First-principles data

According to HSE06 on r²SCAN geometries, a Ga atom (bonded to 4 O; 3.63 Å from the defect) at an O vacancy holding one H (charge +1; as H on metal; the missing O was bonded to 1 In and 2 Ga; nearest metals Ga at 1.9 Å, In at 2.3 Å, Ga at 2.5 Å, Ga at 2.8 Å and Ga at 3.5 Å) in indium gallium oxide (amorphous, 1 In per 2 Ga) (remark: such values missed their lab check; a learned potential made the glass) has a nuclear quadrupole coupling constant C_Q of ⁷¹Ga of -17.6 MHz. According to r²SCAN, a Ga atom (bonded to 4 O; 3.14 Å from the defect) at an O vacancy (charge +2; the missing O was bonded to 3 Ga; nearest metals Ga at 2.1 Å, Ga at 2.5 Å, Ga at 2.8 Å, Ga at 3.1 Å and Ga at 3.2 Å) in indium gallium oxide (amorphous, 1 In per 5 Ga) (remark: such values missed their lab check; a learned potential made the glass) has a nuclear quadrupole coupling constant C_Q of ⁷¹Ga of -24.9 MHz and a quadrupolar asymmetry parameter ηQ of 0.11.